In experiments on unstrained CdTe (F-43m), the hole mass is 0.63 m_e. When wurtzite CdTe (space group P63mc) (+3.6% shear strain between [11-20] and [1-100]) is calculated with DFT (PBEsol), the hole effective mass mh* harmonically averaged over directions is 0.169 m_e, the strain energy Es is 1.869 meV/atom and the τ_shear is 0.488 GPa.
When NbCu2CoAl2 (space group Pmma) (-1% uniaxial strain along [010]) is calculated with PET-MAD-S 1.6 (machine-learned potential), the strain energy Es is 0.522 meV/atom and the uniaxial stress (tension positive) is -1.348 GPa.
We ran DFT (r2SCAN) on NdSCl (space group P4/nmm) and found that its average volume per atom is 22.7 Å3/atom.
When In₇PAs₄Sb₂ (space group R3m) is calculated with DFT (r2SCAN), the Voigt–Reuss–Hill shear modulus is 26.15 GPa, the E_Hill is 67.45 GPa, the C11 is 92.63 GPa, the C12 is 36.61 GPa, the C13 is 30.16 GPa and the C33 is 102.0 GPa.
We ran DFT (r2SCAN) on Ta2MoGe2Si4 (space group C2) (at 3 GPa) and found that its lattice parameter a is 4.744 angstrom, its unit-cell parameter b is 8.310 angstrom, its lattice parameter c is 6.573 angstrom, its theoretical density is 9.171 g/cc, its mean NN distance is 2.554 angstrom and its min. Mo–1NN distance is 2.554 angstrom.
We ran PET-OMAD-S (machine-learned potential) on Hf5WZn2 (space group I4/mmm) and found that its average volume per atom is 18.7 Å3/atom.
We ran WC on TiOF (space group P4₁2₁2) and found that its net magnetization is 0.33 μ_B/atom.
When NbCo₄Ge₃ (space group I4/mmm) is calculated with DFT (PBEsol), the lowest ω_opt(Γ) (< 0 if imaginary) is 71.60 cm-1.